Simulation summary

We ran HSE06 on a pair made of aluminum on the zinc site and sodium on the zinc site in B4 OZn (remark: shallow levels aren't counted) and found that its charge state stable across the entire band gap is 0 e. When a pair made of tellurium on the arsenic site and zinc on the gallium site in zinc-blende AsGa [F-43m] is calculated with HSE06 (remark: shallow levels aren't counted), the charge state stable across the entire band gap is 0 e. When a pair made of tellurium on the arsenic site and zinc on the gallium site in CuAu-I ordered In0.5Ga0.5As (an ordered alloy) is calculated with HSE06 (remark: shallow levels aren't counted), the charge state stable across the entire band gap is 0 e. When a pair made of yttrium on the tin site and an interstitial hydrogen atom in romarchite (OSn) is calculated with HSE06 (remark: shallow levels aren't counted), the charge state stable across the entire band gap is 0 e. We ran HSE06 on a pair made of silicon on the gallium site and an interstitial hydrogen atom in GaInO4Zn [P2/m] (an ordered alloy) (remark: shallow levels aren't counted) and found that its charge state stable across the entire band gap is 2 e. We ran HSE06 on a pair made of substitutional carbon and substitutional gallium in diamond-cubic Ge [Fd-3m] (remark: shallow levels aren't counted) and found that its charge state stable across the entire band gap is -1 e. When a pair made of fluorine on the oxygen site and hafnium on the gallium site in β-Ga2O3 [C2/m] is calculated with HSE06 (remark: shallow levels aren't counted), the charge state stable across the entire band gap is 2 e. When a pair made of cadmium on the indium site and nitrogen on the phosphorus site in cubic InP [F-43m] is calculated with HSE06 (remark: shallow levels aren't counted), the charge state stable across the entire band gap is -1 e. We ran HSE06 on a pair made of indium on the gallium site and silicon on the gallium site in wurtzite GaN (remark: shallow levels aren't counted) and found that its charge state stable across the entire band gap is 1 e. When a vacant oxygen site in antiferrodistortive O3SrTi is calculated with HSE06 (remark: sensitive to the host's soft mode; the perfect host can distort, which the reference lacks; shallow levels aren't counted), the charge state stable across the entire band gap is 2 e. When a pair made of boron on the silicon site and an interstitial oxygen atom in zinc-blende Si0.5Ge0.5 [F-43m] (an ordered alloy) is calculated with HSE06 (remark: shallow levels aren't counted), the charge state stable across the entire band gap is -1 e. When a pair made of substitutional germanium and substitutional germanium in diamond cubic Si is calculated with HSE06 (remark: shallow levels aren't counted), the charge state stable across the entire band gap is 0 e. When Nb on Sn's site in rutile SnO2 [P42/mnm] is calculated with HSE06 (remark: shallow levels aren't counted), the charge state stable across the entire band gap is 1 e. When sulfur on the carbon site in 3C-CSi is calculated with HSE06 (remark: shallow levels aren't counted), the charge state stable across the entire band gap is 2 e.